DFT results

| Formula | Symmetry | Functional | Remark | Total energy with respect to the F-43m structure [meV per atom] |
|---|---|---|---|---|
| PtTiSi | P-62m | AM05 | - | -72.62 |
| PtZrGe | P-6m2 | RPA@r2SCAN | - | 49.97 |
| AuInSn | P42/mmc | LDA (VWN) | doubtful: it includes the strain energy of another functional's geometry | -0.79 |